DFT results

Q: What does DFT-PBE give for CaPt2Sr (Cmcm)?
A: The magnetization M is 0.00 Bohr magnetons per atom.

Task: estimate the DFT (r2SCAN) result for HfScTc2 (Fm-3m).
Answer: magnetization M 0.00 Bohr magnetons per atom